Computed values

When the surface reaction Ru(acac)3(ads) → Ru(acac)2(ads) + acac(ads) on Ru(10-15) at an initial Al coverage of 5.9 nm⁻² (1.69 nm² cell, acac: acetylacetonate) is calculated with r²SCAN+rVV10//rev-vdW-DF2 (remark: the same calculation in rev-vdW-DF2 missed its lab check on clean surfaces' barriers; a lower path, on which other bonds change too, may exist; the clean surface was searched harder than the layer; it binds differently on the clean surface), the ETS(covered) − ETS(clean), both relative to the gas phase is 4.19 eV.
We ran RPBE//rev-vdW-DF2 on *Ir(CH2CHCH2)3 → *Ir(CH2CHCH2)2(CH2CHCH) + *H on NH*-precovered Ir(111), 5.6 NH* nm⁻² (1.61 nm² of surface per periodic cell) (remark: the layer has a lower arrangement that the search missed; the search may have missed a lower arrangement of the layer; the clean surface was searched harder than the layer; it binds differently on the clean surface) and found that its ETS(covered) − ETS(clean), both relative to the gas phase is 0.71 eV.
When the reaction Ti(N(CH3)2)2Cl2* → Ti(N(CH3)2)2Cl* + Cl* on Si-terminated C54-TiSi2(111) precovered with 3.7 N(CH3)2 per nm² (1.36 nm² cell) is calculated with optB88-vdW//rev-vdW-DF2 (remark: the same calculation in rev-vdW-DF2 missed its lab check on clean surfaces' barriers; the saddle has no imaginary mode on a rigid slab; the surface itself rearranges; the layer rearranges into a higher form than its reference, and a lower one may exist; it binds differently on the clean surface), the ETS(covered) − ETS(clean), both relative to the gas phase is 2.08 eV.
We ran RPBE//rev-vdW-DF2 on the reaction Co(Me-amd)2* → Co(CH3NC(CH3)NCH2)(Me-amd)* + H* on Co/Si-terminated CoSi(100) precovered with 10.2 H per nm² (1.56 nm² cell, Me-amd: N,N'-dimethylacetamidinate) (remark: the barrier may be far too high, as the path may not begin at the reactant's lowest pose; the clean surface was searched harder than the layer; it binds differently on the clean surface) and found that its ETS(covered) − ETS(clean), both relative to the gas phase is 3.07 eV.